Simulation summary

[r2SCAN with semicore states] amorphous GaZnO_x (Ga/Zn = 1/1), Ga atom (bonded to 4 O at 1.83 to 1.88 Å) (the 2nd highest in coupling of 3 such), defect-free quenched configuration #6 (remark: such values missed their lab check; a learned potential made the glass): C_Q (e²qQ/h) of ⁷¹Ga = -12.1 MHz
[r2SCAN meta-GGA] amorphous In-Ga oxide (In:Ga = 2:1), Ga atom (bonded to 5 O; 3.38 Å from the defect) at an O vacancy holding one H (charge +1; as H on metal; the missing O was bonded to 2 In and 2 Ga; nearest metals Ga at 1.8 Å, Ga at 2.6 Å, In at 2.7 Å, Ga at 3.5 Å and Ga at 3.5 Å) (remark: such values missed their lab check; a learned potential made the glass; includes a lasting rearrangement of the glass): C_Q (e²qQ/h) of ⁷¹Ga = -15.3 MHz, ηQ = 0.82
[r2SCAN meta-GGA] amorphous In-Ga oxide (In:Ga = 1:5), Ga atom (bonded to 4 O; 1.70 Å from the defect) at an O vacancy (charge +2; the missing O was bonded to 3 Ga; nearest metals Ga at 1.7 Å, Ga at 2.1 Å, Ga at 2.2 Å, Ga at 2.5 Å and Ga at 3.3 Å) (remark: such values missed their lab check; a learned potential made the glass; the sign means little, as η is near 1): C_Q (e²qQ/h) of ⁷¹Ga = 13.0 MHz, ηQ = 0.99
[r2SCAN with semicore states] non-crystalline In–Ga–Zn oxide with [In]:[Ga]:[Zn] = 1:4:1, Ga atom (bonded to 5 O at 1.88 to 2.02 Å), defect-free quenched configuration #7 (remark: such values missed their lab check; a learned potential made the glass; the sign means little, as η is near 1): C_Q (e²qQ/h) of ⁷¹Ga = 8.5 MHz